DFT results

With r2SCAN+U, we obtain for Cr2SiO4 (chromous orthosilicate) [Fddd, #70] a r2SCAN+U BTE phonon MFP at 50% thermal conductivity accumulation at room temperature of 46.7 nm and a relative weight of four-phonon processes in the scattering of heat-conducting phonons at room temperature (r2SCAN+U Boltzmann transport) of 13.3 %.

Calculations on TiV2O6 [Cm] with r2SCAN+U yield a r2SCAN+U BTE phonon MFP at 50% thermal conductivity accumulation at room temperature of 58.5 nm and a relative weight of four-phonon processes in the scattering of heat-conducting phonons at room temperature (r2SCAN+U Boltzmann transport) of 5.0 %.

Calculations on LiV4O5F7 [P1] with r2SCAN+U yield a r2SCAN+U BTE phonon MFP at 50% thermal conductivity accumulation at room temperature of 20.0 nm, a relative weight of four-phonon processes in the scattering of heat-conducting phonons at room temperature (r2SCAN+U Boltzmann transport) of 6.0 % and a normalised phonon thermal conductivity κ_ph/κ_ph,bulk at grain size d = 50 nm and T = 300 K (r2SCAN+U) of 70.4 %.

With r2SCAN+U, we obtain for MnO2 [I4/m] a r2SCAN+U BTE phonon MFP at 50% thermal conductivity accumulation at room temperature of 139.4 nm and a relative weight of four-phonon processes in the scattering of heat-conducting phonons at room temperature (r2SCAN+U Boltzmann transport) of 3.3 %.

With r2SCAN+U, we obtain for R-phase bismuth iron oxide a r2SCAN+U BTE phonon MFP at 50% thermal conductivity accumulation at room temperature of 52.5 nm and a relative weight of four-phonon processes in the scattering of heat-conducting phonons at room temperature (r2SCAN+U Boltzmann transport) of 14.3 %.

With r2SCAN+U, we obtain for MgMo2O5 [Cmcm, #63] a r2SCAN+U BTE phonon MFP at 50% thermal conductivity accumulation at room temperature of 40.7 nm and a relative weight of four-phonon processes in the scattering of heat-conducting phonons at room temperature (r2SCAN+U Boltzmann transport) of 14.3 %.

Calculations on MgFe2Mo2O8Cl2 [C2/m, #12] with r2SCAN+U yield a r2SCAN+U BTE phonon MFP at 50% thermal conductivity accumulation at room temperature of 11.9 nm and a relative weight of four-phonon processes in the scattering of heat-conducting phonons at room temperature (r2SCAN+U Boltzmann transport) of 16.0 %.

With r2SCAN+U, we obtain for HoCrTeO6 [P-31c, #163] a r2SCAN+U BTE phonon MFP at 50% thermal conductivity accumulation at room temperature of 59.4 nm and a relative weight of four-phonon processes in the scattering of heat-conducting phonons at room temperature (r2SCAN+U Boltzmann transport) of 3.8 %.

With r2SCAN+U, we obtain for Ni18MnO20 [I4/mmm] a r2SCAN+U BTE phonon MFP at 50% thermal conductivity accumulation at room temperature of 175.0 nm and a relative weight of four-phonon processes in the scattering of heat-conducting phonons at room temperature (r2SCAN+U Boltzmann transport) of 4.0 %.

Calculations on La2MnTiO6 [P21/c] with r2SCAN+U yield a r2SCAN+U BTE phonon MFP at 50% thermal conductivity accumulation at room temperature of 43.3 nm and a relative weight of four-phonon processes in the scattering of heat-conducting phonons at room temperature (r2SCAN+U Boltzmann transport) of 5.8 %.

With r2SCAN+U, we obtain for Na4Fe(P3O9)2·2H2O [P-1, #2] a r2SCAN+U BTE phonon MFP at 50% thermal conductivity accumulation at room temperature of 8.4 nm and a relative weight of four-phonon processes in the scattering of heat-conducting phonons at room temperature (r2SCAN+U Boltzmann transport) of 19.0 %.

With r2SCAN+U, we obtain for MgV4O10 [P-1, #2] a r2SCAN+U BTE phonon MFP at 50% thermal conductivity accumulation at room temperature of 48.3 nm and a relative weight of four-phonon processes in the scattering of heat-conducting phonons at room temperature (r2SCAN+U Boltzmann transport) of 5.0 %.

With r2SCAN+U, we obtain for cubic strontium manganese trioxide a r2SCAN+U BTE phonon MFP at 50% thermal conductivity accumulation at room temperature of 4.2 nm and a relative weight of four-phonon processes in the scattering of heat-conducting phonons at room temperature (r2SCAN+U Boltzmann transport) of 13.3 %.

With r2SCAN+U, we obtain for double perovskite strontium nickel molybdate [I4/m, #87] a r2SCAN+U BTE phonon MFP at 50% thermal conductivity accumulation at room temperature of 3.1 nm and a relative weight of four-phonon processes in the scattering of heat-conducting phonons at room temperature (r2SCAN+U Boltzmann transport) of 17.7 %.

Calculations on SrMnTeO6 [P312, #149] with r2SCAN+U yield a r2SCAN+U BTE phonon MFP at 50% thermal conductivity accumulation at room temperature of 35.9 nm and a relative weight of four-phonon processes in the scattering of heat-conducting phonons at room temperature (r2SCAN+U Boltzmann transport) of 5.0 %.

Calculations on NiO (nickelous oxide) [Fm-3m, #225] with r2SCAN+U yield a r2SCAN+U BTE phonon MFP at 50% thermal conductivity accumulation at room temperature of 161.2 nm, a relative weight of four-phonon processes in the scattering of heat-conducting phonons at room temperature (r2SCAN+U Boltzmann transport) of 9.3 % and a r2SCAN+U isotope effect P = κ_pure/κ_nat − 1 on the lattice thermal conductivity at room temperature of 4.0 %.